1. cubic Al1 Ni1 (Pm-3m), cobalt on a nickel site at an antiphase domain boundary lying on (110), R = 1/2[1-11], after in-plane sliding away from the ideal structure: PBEsol on r²SCAN geometries (remark: not checked against measurements; this method finds another magnetic state) E_seg at the site nearest the fault plane, negative for binding 0.109 eV, segregation energy on the site near the fault that is lowest in r2SCAN but not in this method, negative if bound 0.010 eV